Computed values

When CdCu2GeSe2Te2 [Fmm2] is calculated with AM05, the near-Fermi-level density of states (DOS, window half-width ≈ 0.2 eV) is 0.069 states/eV per atom.
When Au4Pd3Ti2 [C2/m] (keeping the Hf2Pd3Au4 lattice) is calculated with HSE, the near-Fermi-level density of states (DOS, window half-width ≈ 0.2 eV) is 0.310 states/eV per atom.
When LaTiNi2Ge2 [P-3m1] is calculated with BEEF-vdW, the near-Fermi-level density of states (DOS, window half-width ≈ 0.2 eV) is 0.702 states/eV per atom.
We ran HSE on Mg4Sn3 [Immm] (at 0.5 GPa) and found that its near-Fermi-level density of states (DOS, window half-width ≈ 0.2 eV) is 0.317 states/eV per atom.